trigonal Au3Cu5Sn8 (#156), neutral vacancy on the gold sublattice (site 1 of 3), supercell of 48 atoms
functional: r2SCAN meta-GGA
density of states within about 0.4 eV of the Fermi level: 0.337 states/eV per atom

monoclinic Sc2MnCo2Al (#12)
functional: mBEEF
remark: doubtful: it includes the strain energy of another functional's geometry
energy of mixing from Sc2Mn3Al and Sc2Co3Al in the R-3m structure: -117.2 meV/atom

orthorhombic RbO4Br(100) surface (#62), thickness t = 4.7 Å
functional: r2SCAN meta-GGA
surface energy: 0.16 J/m2

tetragonal GeO2 (germanium dioxide) (#122), neutral vacancy on the oxygen sublattice, supercell of 24 atoms
functional: r2SCAN meta-GGA
mean outward shift of the defect site's first shell of neighbours: -0.271 Å
largest shift of a host atom: 0.445 Å

SrSe2 (C2/c), neutral Sr interstitial, 24-atom cell, Se-rich
functional: PET-OMAD-S+D3(BJ) (machine-learned potential)
defect formation energy: 2.87 eV

Ta2NbP3, (10-10) film, ~10 Å slab cut parallel to {11-20} of the hexagonal parent structure, with Ti occupying the outermost Ta sites
functional: DFT (PBEsol)
density of states within about 0.2 eV of the Fermi level: 0.671 states/eV per atom

Mg4Rh2PtAu (R-3m), neutral Pt vacancy, 32-atom cell, from the pure elements
functional: r2SCAN meta-GGA
defect formation energy: 2.27 eV

Ba2Pt (R-3m), (11-20) surface, 11.3 Å film
functional: r²SCAN+SOC
density of states within about 0.2 eV of the Fermi level: 0.654 states/eV per atom

monoclinic GeTe2 (germanium ditelluride) (#15), (001) surface, thickness t = 14.4 Å
functional: DFT (PBEsol)
ionization energy: 5.17 eV

trigonal WTiSi2C4 (#156)
functional: PET-MAD-S 1.6 (machine-learned potential)
energy of formation: -0.05 eV/atom

Sr2Mn2OSe2F2 (I4/mmm), Bi substituting for Se, 1 in 8
functional: HSE06 hybrid DFT
computed widest gap near the Fermi level: 1.950 eV
computed gap between filled and empty levels: 0.000 eV

tetragonal WS3 (tungsten trisulfide) (#129)
functional: PET-OMAD-S (machine-learned potential)
elastic constant C44: 0.85 GPa
Poisson's ratio (Hill average): 0.281